{"compound": "IrPtSn4", "space_group": "P4/mmm", "method": "DFT (r2SCAN)", "bulk modulus [GPa]": 119}